Calculated properties

ZrMoS4 (space group P-6m2) (+1% (0001) biaxial strain) was studied in rev-vdW-DF2, where its lattice strain Δd/d0 of the (0001) planes equals -0.373 %.

In2GaAlN4 (space group P3m1) (-0.8% (0001) biaxial strain) was studied in DFT-PBEsol, where its lattice strain Δd/d0 of the (0001) planes equals 0.479 %.

Within DFT-PBEsol, SnGe3 (space group P-3m1) (+1.6% biaxial strain in the (0001) plane) is found to have a lattice strain Δd/d0 of the (0001) planes of -0.642 %.

gray antimony (Sb) (-1% (0001) biaxial strain) was studied in DFT-PBEsol, where its lattice strain Δd/d0 of the (0001) planes equals 1.078 %.

Rh5PtB6 (space group R32) (-1% (0001) biaxial strain) was studied in DFT-PBEsol, where its lattice strain Δd/d0 of the (0001) planes equals 1.628 %.

EuPbSeTe (space group R3m) (+0.75% (0001) biaxial strain) was studied in DFT-PBEsol, where its lattice strain Δd/d0 of the (0001) planes equals -0.837 %.

Within rev-vdW-DF2, NbWS4 (space group P-6m2) (+1.6% (0001) biaxial strain) is found to have a lattice strain Δd/d0 of the (0001) planes of -0.447 %.

Within DFT-PBEsol, Mg4Zn3O7 (space group R3m) (-0.5% (0001) biaxial strain) is found to have a lattice strain Δd/d0 of the (0001) planes of 0.293 %.

PbSnBi2 (space group P3m1) (+0.75% (0001) biaxial strain) was studied in DFT-PBE, where its lattice strain Δd/d0 of the (0001) planes equals -0.509 %.

Within DFT-PBE, YLuAl2O6 (space group P-3m1) (-1.6% (0001) biaxial strain) is found to have a lattice strain Δd/d0 of the (0001) planes of 1.682 %.

Within DFT-PBE, NiO (space group R-3m) (+3% (0001) biaxial strain) is found to have a lattice strain Δd/d0 of the (0001) planes of -3.578 %.

6H-SiC (+1.5% (0001) biaxial strain) was studied in DFT-PBE, where its lattice strain Δd/d0 of the (0001) planes equals -0.274 %.

SnSi4C5 (space group R3m) (+1.5% biaxial strain in the (0001) plane) was studied in DFT-PBE, where its lattice strain Δd/d0 of the (0001) planes equals -0.336 %.

Within DFT-PBE, ordered Sn0.25Si0.25Ge0.5 (space group R-3m) (+1.5% (0001) biaxial strain) is found to have a lattice strain Δd/d0 of the (0001) planes of -0.818 %.

Within DFT-PBEsol, ordered ZnS0.5Se0.5 (space group P3m1) (-1% (0001) biaxial strain) is found to have a lattice strain Δd/d0 of the (0001) planes of 0.654 %.

ZrTiS2Se2 (space group P3m1) (-3% (0001) biaxial strain) was studied in PBE+D3(BJ), where its lattice strain Δd/d0 of the (0001) planes equals 1.594 %.